At the LDA level, ordered Cs0.5K1.5In3 (I4mm) (remark: doubtful: it includes the strain energy of another functional's geometry) shows a mixing energy relative to Cs2In3 and K2In3 in the I4/mmm structure of 7.624 meV per atom.